{"formula": "CaRu2GeP", "sg": "Fmm2", "xc": "PBEsol", "volume [Å³/atom]": 17}